HSE06+D3(BJ) predicts that a sheet of GaInS2 (untwisted bilayer, S over a subsurface S site of the other layer) (remark: doubtful) has a VBM depth below vacuum of 6.2 eV.
DFT (PBE) gives a sheet of WTe2 (two layers, parallel, Te over a hollow) (remark: doubtful) a VBM depth below vacuum of 4.6 eV.
HSE06 hybrid DFT gives a sheet of GaInSe2 (remark: doubtful) a VBM depth below vacuum of 6.6 eV.
PBEsol+D3(BJ) gives a sheet of BiSbSe2Te (two layers, turned 180°, Se over Se) a VBM depth below vacuum of 5.3 eV.
HSEsol gives a sheet of MoS2 (two layers, turned 180°, S over S) a VBM depth below vacuum of 6.2 eV.
DFT (PBEsol) gives a sheet of MoSeTe (bilayer, parallel stacking, Se over Te) (remark: doubtful) a VBM depth below vacuum of 4.3 eV.
PBE+D3(BJ) predicts that a sheet of InTe (2L, θ = 180°, Te atop In) has a VBM depth below vacuum of 5.0 eV.
HSEsol predicts that a sheet of ZrS2 (bilayer, 0° twist, S atop S) has a VBM depth below vacuum of 7.0 eV.
PBE+D3(BJ) predicts that a sheet of Sb2SeTe2 (two layers, turned 180°, Te over Se) (remark: doubtful) has a VBM depth below vacuum of 5.3 eV.
rev-vdW-DF2 predicts that a sheet of MoSe2 (two layers, turned 180°, Se over a hollow) has a VBM depth below vacuum of 5.4 eV.
HSE06 hybrid DFT predicts that a sheet of BiSbSe3 (remark: doubtful) has a VBM depth below vacuum of 6.0 eV.
HSE06 hybrid DFT gives a sheet of Bi2Te3 a VBM depth below vacuum of 5.7 eV.
PBE+D3 predicts that a sheet of InSe has a VBM depth below vacuum of 6.1 eV.
HSE06@PBE predicts that a sheet of Bi2Se2Te (2L, θ = 180°, Se atop Te) has a VBM depth below vacuum of 5.9 eV.
optB88-vdW gives a sheet of InS a VBM depth below vacuum of 6.7 eV.
optB86b-vdW predicts that a sheet of MoTe2 (180°-twisted bilayer, Te-on-Te stacking) has a VBM depth below vacuum of 5.1 eV.
r2SCAN meta-GGA predicts that a sheet of SnSe2 (untwisted bilayer, Se over a subsurface Se site of the other layer) has a VBM depth below vacuum of 6.3 eV.
rev-vdW-DF2 gives a sheet of CoCl2 a VBM depth below vacuum of 6.4 eV.
PBE+D3(BJ) gives a sheet of WSeTe (bilayer, parallel stacking, Te over Se) (remark: doubtful) a VBM depth below vacuum of 5.3 eV.
DFT-LDA gives a sheet of MoSTe (remark: doubtful) a VBM depth below vacuum of 4.7 eV.
HSEsol gives a sheet of WS2 (two layers, turned 180°, S over a hollow) a VBM depth below vacuum of 5.7 eV.
PBE0@PBE predicts that a sheet of HfSe2 (two layers, parallel, Se over a deeper Se) has a VBM depth below vacuum of 6.3 eV.
WC gives a sheet of BiSnSbTe4 (bilayer, parallel stacking, Te over Bi) (remark: doubtful) a VBM depth below vacuum of 4.9 eV.
HSE06@PBE gives a sheet of Hf2N2IBr (remark: doubtful) a VBM depth below vacuum of 5.8 eV.
DFT (PBE) predicts that a sheet of PtS2 has a VBM depth below vacuum of 6.4 eV.
HSE06@PBE predicts that a sheet of GaInSeTe (2L, θ = 180°, Se atop Te) (remark: doubtful) has a VBM depth below vacuum of 4.9 eV.
DFT-LDA predicts that a sheet of GaTe (2L, θ = 180°, Te atop Ga) has a VBM depth below vacuum of 5.1 eV.
DFT (PBE) gives a sheet of WSSe (two layers, parallel, S over Se) (remark: doubtful) a VBM depth below vacuum of 4.3 eV.
DFT (PBE) predicts that a sheet of GeC has a VBM depth below vacuum of 4.8 eV.
PBEsol+D3(BJ) predicts that a sheet of Bi2SSe2 (bilayer, 0° twist, Se atop Se) has a VBM depth below vacuum of 5.6 eV.
PBE+D3(BJ) gives a sheet of GaSe (two layers, parallel, Se over Ga) a VBM depth below vacuum of 5.5 eV.
PBE+D3(BJ) predicts that a sheet of BiSbSTe2 (two layers, turned 180°, Te over S) (remark: doubtful) has a VBM depth below vacuum of 4.8 eV.